| Compound | Symmetry | Case | Functional | Remark | Result |
|---|---|---|---|---|---|
| gaseous In(CH2SiMe3)Cl2⁻ | - | doublet, anion of: dichloro(trimethylsilylmethyl)indium | ωB97X-D3(BJ) | - | zero-point energy 3.795 eV |
| the gas-phase dissociative ionization e⁻ + LaCl3(PH3) → LaCl3 + PH3⁺ + 2 e⁻ | - | - | PBE0-D3(BJ)//ωB97X-D3(BJ) | not checked against measurements | thermochemical threshold energy at 0 K 10.41 eV |
| beta-LiPb | Pm-3m | - | r²SCAN | not checked against measurements; the lattice has imaginary phonons at 295 K in one or more functionals | share of the projected density of states at the Fermi level (Li s orbitals) 3 %; share of the projected density of states at the Fermi level (Li p orbitals) 3 %; share of the projected density of states at the Fermi level (Pb s orbitals) 11 %; share of the projected density of states at the Fermi level (Pb p orbitals) 83 %; share of the projected density of states at the Fermi level (Pb d orbitals) 1 % |
| gas-phase dissociative electron attachment e⁻ + YCl3(SMe2) → YCl2(SMe2) + Cl⁻ | - | - | B2GP-PLYP-D3(BJ)//ωB97X-D3(BJ) | not checked against measurements | thermochemical threshold energy at 0 K 2.25 eV |